Calculations on Co4Ni3Pt2Cu (Cm) with r2SCAN yield a magnetization M of 1.07 μB/atom. Calculations on Co at the Al position (next to 6 Al and 8 Ru) in Ru2Al3 (I4/mmm) (substituted fraction x = 1/15) with HSE06 (remark: doubtful: it includes the strain energy of another functional's geometry) yield a substitution energy of 1.92 eV. With HSE06, we obtain for the (1 0 0) surface plane of Ag2SnTe3 (Cmc21) (13.5 Å thick film) a mean distance to the closest neighbouring atom of 2.748 Å, a slab thickness between the outermost nuclei of 11.62 Å and a minimum interatomic distance of 2.713 Å. Calculations on Sn at the Zr position in Zr2Si (I4/mcm) (substituted fraction x = 1/16) with HSE06 yield a density of states N(E) averaged over approximately EF ± 0.4 eV of 0.403 states/eV per atom. Calculations on a (10-10) film of Sc3Ru2Ir (about 8 Å thick ({211} on the underlying cubic axes), with Pt for the outermost Ir) with PBEsol yield a density of states N(E) averaged over approximately EF ± 0.2 eV of 0.624 states/eV per atom. With PBEsol, we obtain for W at the Pu position in cubic Laves phase PuPt2 (substituted fraction x = 1/8) a unit cell dimension a of 7.574 Å, an average of the 16 shortest interatomic distances from the doping site of 3.198 Å and a ΔV_atom/V_atom of -1.064 %. Calculations on Cl at the Te position in Cu2ZnAlTe4 (I-42m) (substituted fraction x = 1/16) with LDA (remark: doubtful: it includes the strain energy of another functional's geometry) yield a substitution energy of -0.75 eV. With HSE06, we obtain for the (0 1 0) surface plane of Ga2AlB2As5 (Cm) (3.7 Å thick film) a theoretical lowest direct band-gap energy E_dir of 2.195 eV. With PBEsol, we obtain for the (1 0 0) surface plane of Cu3In (I4/mmm) (7.6 Å thick film) an E_vac − EF of 4.48 eV. With SCAN+rVV10, we obtain for BaRhCu2 (R-3m) a density of states N(E) averaged over approximately EF ± 0.2 eV of 0.489 states/eV per atom and a mean Fermi speed of 4.973 10⁵ m/s. With r2SCAN+rVV10, we obtain for a neutral N interstitial in MnIr3 (I4/mmm) (32-atom cell) a density of states N(E) averaged over approximately EF ± 0.4 eV of 0.821 states/eV per atom, a near-EF spin polarization of -1.42 %, a net spin magnetisation per cell of 0.904 μB and a maximum site-projected spin moment of 3.479 μB. With LDA, we obtain for the (11-20) surface plane of Mg4Ag3Sn (R-3m) (9.5 Å thick film) (remark: doubtful: it includes the strain energy of another functional's geometry) a surface energy σ of 0.96 J m-2.